| formula | symmetry | system | functional | remark | result |
|---|---|---|---|---|---|
| Ni5Al3 | Cmmm | Al on Ni's site, site of multiplicity 2 and symmetry mmm, with the a axis shorter than b | RPBE + dilute-defect thermodynamics | not checked against measurements | effective (Arrhenius) formation energy at 300 °C (stoichiometric crystal) 0.41 eV; effective (Arrhenius) formation energy at 300 °C (0.2 at.% excess Al) 0.00 eV; effective (Arrhenius) formation energy at 300 °C (0.2 at.% excess Ni) 0.83 eV |
| AlSc | Pm-3m | point defect Al_i, Al-Al dumbbell on the Al site, approximately along ⟨1-10⟩ | PBEsol + dilute-defect thermodynamics | not checked against measurements | effective (Arrhenius) formation energy at 300 °C (stoichiometric crystal) 3.29 eV; effective (Arrhenius) formation energy at 300 °C (0.2 at.% excess Al) 2.80 eV; effective (Arrhenius) formation energy at 300 °C (0.2 at.% excess Sc) 3.77 eV |
| RhSi | P213 | point defect Si_i, silicon split-interstitial pair on the silicon sublattice, minimum-energy dumbbell found | PBEsol + dilute-defect thermodynamics | not checked against measurements | effective (Arrhenius) formation energy at 300 °C (stoichiometric crystal) 5.73 eV; effective (Arrhenius) formation energy at 300 °C (0.2 at.% excess Rh) 6.72 eV; effective (Arrhenius) formation energy at 300 °C (0.2 at.% excess Si) 4.41 eV |
| PtAl | P213 | Pt on Al's site | r2SCAN + dilute-defect thermodynamics | not checked against measurements | effective (Arrhenius) formation energy at 300 °C (stoichiometric crystal) 1.55 eV; effective (Arrhenius) formation energy at 300 °C (0.2 at.% excess Al) 3.98 eV; effective (Arrhenius) formation energy at 300 °C (0.2 at.% excess Pt) 0.00 eV |